Computed values

Task: estimate the HISS result for an O vacancy near the interface of orthorhombic HfO2(100) on amorphous SiO2 (1.9 Å into the amorphous SiO2 from interface 1, at a site bonded to 2 Si) (remark: one site in one model; a metastable level in HSE06; the defect moves or rebonds away from this site; not converged with the cell's size; the same calculation in HSE06 missed its lab check).
Answer: transition level above valence band of orthorhombic HfO2 (+2/+1) 4.80 eV